First-principles data

[HSE] triclinic CaAsO3 (10-1) surface (P-1), As-terminated, with O beneath, from the bulk band edges: E_vac − E_VBM = 6.51 eV
[r2SCAN+rVV10] rhombohedral TlTbS2 (0001) surface (R-3m), terminated by half a layer of Tl, with S beneath, from the bulk band edges (remark: 4f levels left out): E_vac − E_VBM = 4.06 eV
[HSE] hexagonal BeO (0001) surface (P63/m), BeO-terminated, with BeO beneath, from the bulk band edges: E_vac − E_VBM = 8.52 eV
[HSE] monoclinic CuMn(PO4)2 (011) surface (P21/m), O-terminated, with Cu and O beneath, from the bulk band edges: E_vac − E_VBM = 9.68 eV
[r²SCAN] Ca2ZrTiGe2O10 (P-1), (10-1) surface, ending in Ca over O, from the bulk band edges: E_vac − E_VBM = 6.56 eV
[r²SCAN] tetragonal CaSiP2 (001) surface (I-42d), terminated by half a layer of P, with CaSi beneath, from the bulk band edges: E_vac − E_VBM = 4.84 eV
[r2SCAN+rVV10] tetragonal ordered CuIn0.5Ga0.5Te2 (101) surface (I-4), Te-terminated, with Ga beneath, from the bulk band edges: E_vac − E_VBM = 4.87 eV
[HSE] monoclinic Cd5ZnO6 (11-1) surface (C2/m), O-terminated, with 2 Cd beneath, from the bulk band edges: E_vac − E_VBM = 5.87 eV
[HSE] HgZnS2 (P-4m2), (001) surface, ending in half a plane of Hg over S, from the bulk band edges: E_vac − E_VBM = 5.93 eV
[r²SCAN] monoclinic CsHSO4 (001) surface, H-terminated, with O beneath, from the bulk band edges: E_vac − E_VBM = 6.96 eV
[HSE] Pb7SnTe8 (Fm-3m), (110) surface, ending in half a plane of Pb4Te4 over Pb3SnTe4, from the bulk band edges: E_vac − E_VBM = 4.41 eV
[r²SCAN] orthorhombic Pr3SbO7 (201) surface (Cmcm), terminated by O (out of PrO2), with O (out of PrO2), PrSbO (out of PrSbO2) and PrO2 beneath, from the bulk band edges (remark: 4f levels left out): E_vac − E_VBM = 6.83 eV
[HSE] monoclinic Mg2P2Se6 (001) surface (C2/m), terminated by 3 Se, with P beneath, from the bulk band edges: E_vac − E_VBM = 6.53 eV
[HSE] witherite (BaCO3) (Pnma), (001) surface, ending in Ba over O, from the bulk band edges: E_vac − E_VBM = 5.49 eV
[HSE] tetragonal SmSF (101) surface (P4/nmm), S-terminated, with F beneath, from the bulk band edges (remark: 4f levels left out): E_vac − E_VBM = 6.68 eV
[HSE] monoclinic Rb2Ga2O(BO3)2 (010) surface (P21/c), O-terminated, with 2 O beneath, from the bulk band edges: E_vac − E_VBM = 7.58 eV
[HSE] Ba2CoSi2O7 (C2/c), (010) surface, ending in 2 Ba over 2 O, from the bulk band edges: E_vac − E_VBM = 3.47 eV
[HSE] orthorhombic CaMgSnO4 (001) surface (Imma), Ca-terminated, with 2 O beneath, from the bulk band edges: E_vac − E_VBM = 5.81 eV
[HSE] monoclinic ZnSnSbP (010) surface (Cc), Zn-terminated, with P beneath, from the bulk band edges: E_vac − E_VBM = 5.02 eV
[r²SCAN] Cs3(HSeO4)(SeO4) (P21/m), (001) surface, ending in O over Cs, from the bulk band edges: E_vac − E_VBM = 6.30 eV
[r²SCAN] monoclinic Y7ScO12 (110) surface (C2/c), YO2-terminated, with Sc2O2 beneath, from the bulk band edges: E_vac − E_VBM = 5.66 eV
[r2SCAN+rVV10] monoclinic Ba2SnS4 (10-1) surface (P21/c), terminated by 2 S, with S beneath, from the bulk band edges: E_vac − E_VBM = 6.11 eV
[r2SCAN+U] triclinic Hf2MoO6 (012) surface (P-1), O-terminated, with O and Hf2MoO2 beneath, from the bulk band edges: E_vac − E_VBM = 6.36 eV
[HSE] monoclinic Mg3Nb2O8 (110) surface (C2/m), terminated by half a layer of Mg, with O, O, Mg and Nb beneath, from the bulk band edges: E_vac − E_VBM = 7.01 eV
[r²SCAN] orthorhombic SrGaH5 (100) surface (Pnma), terminated by 3 H, with Ga, 2 H, Sr, Sr, 2 H, Ga, H, 2 H and 3 H beneath, from the bulk band edges: E_vac − E_VBM = 6.10 eV
[HSE] triclinic MnMo2F12 (011) surface (P-1), F-terminated, with F and F beneath, from the bulk band edges: E_vac − E_VBM = 8.55 eV
[r²SCAN] Ba2SrO3 (Fddd), (010) surface, ending in Ba2SrO3 over Ba2SrO3, from the bulk band edges: E_vac − E_VBM = 3.48 eV
[r2SCAN+rVV10] monoclinic KHC2O4 (010) surface (P21/c), KO-terminated, with O beneath, from the bulk band edges: E_vac − E_VBM = 5.98 eV
[r²SCAN] tetragonal Hf3Ni4Sb4 (101) surface (I-42m), terminated by half a layer of Sb, with Ni beneath, from the bulk band edges: E_vac − E_VBM = 4.64 eV
[r²SCAN] Ba7SrTi8O24 (I4mm), (100) surface, ending in half a plane of Ti8O16 over Ba7SrO8, from the bulk band edges: E_vac − E_VBM = 5.51 eV
[HSE] MgNi4O8 (R-3m), (10-14) surface, ending in half a plane of Ni over 2 O, from the bulk band edges: E_vac − E_VBM = 7.54 eV
[HSE] SrRu2O6 (P63/mcm), (10-12) surface, ending in 2 O over Ru, from the bulk band edges: E_vac − E_VBM = 7.11 eV